Crystal  Symmetry  System  Method  Remark  Result
InGaZnO4 (amorphous, surface OH: 6.9 nm⁻²)  -  gain peak (mostly the umbrella of CH3 bonded to Al) in the infrared difference spectrum (after less before, reacting groups only, field normal to the surface, 20 cm-1 line width) of the step O-H* + AlMe3 → O-AlMe2* + CH4, simulation cell of 1.2 nm²  r2SCAN+rVV10  not checked against measurements; one small patch, and a learned potential made the glass; the product may have lower forms  gain in integrated IR intensity per cell, taken as that of one line of matching height 12 km/mol
clean MgO(100) after replacing O with 2 F at 0.7 nm⁻²  -  recoil ejection of F from the surface, single recoil event of 15.3 eV, F knocked outward at 0° to the surface normal, starting 1.86 Å below the highest atom, 5 F-Mg bonds to the substrate, 1.41 nm² supercell at 0 K  r2SCAN molecular dynamics  -  force pulling the F atom back toward the surface at 40.03 fs 1.44 eV/Å; force pulling the F atom back toward the surface at 48.05 fs 1.01 eV/Å; force pulling the F atom back toward the surface at 57.7 fs 0.56 eV/Å
anatase TiO2  -  Mn atom occupying a Ti lattice site (Mn_Ti), q = -2, S = 5/2, near-D2d symmetry  DD-PBE0 on HSE06 geometries  -  total spin-up minus spin-down population of the Mn atoms 4.47 electrons; total spin-up minus spin-down population of the O atoms 0.27 electrons; total spin-up minus spin-down population of the Ti atoms 0.26 electrons
RuAl(110), Al/Ru-terminated: cyclo[C(CHC)CHCHCHCH]* → cyclo[C(CC)CHCHCHCH]* + H*  -  -  rev-vdW-DF2  -  r(C···H) of the scissile bond in the transition structure 1.67 Å; abs(ν_imag) at the TS, rigid slab 857 cm^-1; q_Bader(ads) at the TS -1.41 e; ΔE_ZPE‡ for the forward reaction -0.14 eV
zinc-blende GaAs  F-43m  B on Ga's site next to Ga on As's site, in its lowest form at each charge  hybrid DFT (HSE06)  -  change in defect formation energy at -1.5% volumetric strain under hydrostatic deformation, charge state +1, Fermi level at the VBM -76 meV; change in defect formation energy at +1.5% volumetric strain under hydrostatic deformation, charge state +1, Fermi level at the VBM 66 meV; ΔEf at +2% biaxial strain in the (001) plane, lowest-energy defect orientation, q = +1, EF = E_VBM 192 meV; E_form(ε = -1%) − E_form(ε = 0), uniaxial σ ∥ [110], q = +1, EF = EV, lowest-energy orientation -11 meV; E_form(ε = +1%) − E_form(ε = 0), uniaxial σ ∥ [110], q = +1, EF = EV, lowest-energy orientation 22 meV
wurtzite ZnO  P63mc  Si on Zn's site next to Sn on Zn's site, charge +2, Cs symmetry, atom: the defect's Si, with 4 O as neighbours  DFT (r2SCAN)  -  Einstein frequency along the stiffest axis (all other atoms fixed) 644 cm^-1; second-highest vibrational wavenumber from the single-atom partial Hessian (all other atoms frozen) 628 cm^-1; Einstein wavenumber along the softest principal axis (all other atoms fixed) 598 cm^-1
β-Si3N4(0001) surface with 6.0 NH2 and 6.0 NH groups per nm²  -  etch step (*N)2SiF2 + HF(g) → (*N)SiF3 + *NH (HF breaking the Si-N back bond; once the site has reacted with 1 HF; the site also has a dative bond to *NH2), cell area 1.50 nm²  transition-state theory on RPBE//r2SCAN+rVV10  r2SCAN+rVV10 missed its lab check on barriers; a higher saddle may lie on the way  base-10 logarithm of the forward rate per unoccupied site in s⁻¹, from the gas at 1 Torr, 250 °C -7.3; base-10 logarithm of the forward rate per unoccupied site in s⁻¹, from the gas at 1 Torr, 600 °C -3.4; log10 k_ads→TS (s⁻¹) at 25 °C, adsorbed state as reactant -13.3; log10 k_ads→TS (s⁻¹) at 250 °C, adsorbed state as reactant -2.2; log10 k_ads→TS (s⁻¹) at 600 °C, adsorbed state as reactant 3.7
C_O near the a-Al2O3/a-In3GaZn2O8 interface  -  in the amorphous Al2O3, 0.3 Å away from interface 1  hybrid DFT (HSE06)  one site in one model; one charge is only metastable; includes a wider rearrangement of the stack; this method missed its lab check  Et − Ev (+4/+3), a-In3GaZn2O8 3.90 eV; Et − Ev (+4/-2), a-In3GaZn2O8 2.80 eV; Et − Ev (+2/+1), a-In3GaZn2O8 3.82 eV; Et − Ev (0/-1), a-In3GaZn2O8 3.08 eV
hydroxylated monoclinic HfO2(-111) surface (2.3 terminal OH/nm², 2.3 bridging OH/nm²)  -  Ir atom (in C10H14IrO4; bonded to 4 O, and to 2 O of the surface) of the adsorbed product of the step O-H* + Ir(acac)3 → O-Ir(acac)2* + Hacac, surface coverage 0.76 nm⁻²  PBEsol ΔSCF on r2SCAN+rVV10 geometries  its lab check passed, but had no case like this; its calibration, in a metal, may not carry over; the product may have lower forms; less sure for a transition metal in a compound  BE(Ir 4f7/2) relative to E_vac of the surface prior to adsorption (single-line experimental calibration) 67.20 eV
Ni3Al  Pm-3m, no. 221  random distribution of aluminum vacancies, 2.9 per 100 lattice sites, i.e. 12% of the Al sublattice, ferromagnetic initialization  DFT (PBEsol)  -  typical Al–Al NN distance 3.47 Å; typical separation of Al from its nearest Ni neighbour 2.46 Å; typical Ni–Ni NN distance 2.47 Å
amorphous indium gallium zinc oxide with an atomic ratio of In:Ga:Zn = 2:1:1  -  O atom (bonded to 4 In; to 3 In without the defect; 3.00 Å from the defect) at an O vacancy holding one H (charge +1; as H on metal; the missing O was bonded to 3 In; nearest metals In at 1.9 Å, In at 2.1 Å, In at 2.3 Å, In at 3.1 Å and Ga at 3.3 Å)  DFT (r2SCAN)  such values missed their lab check; a learned potential made the glass  C_Q(¹⁷O) 3.77 MHz; EFG asymmetry parameter η 0.51
ZrSiO4  I41/amd  vacancy of Zr, net spin 0 μB at charge 0 and 1 μB at charge -1, in a metastable form at charge -1  DFT (r2SCAN)  the spin is unsure; one charge is never the lowest (negative U); this method missed its lab check  (0/−) charge transition level above the VBM 1.33 eV; (0/−) charge transition level below the CBM 3.90 eV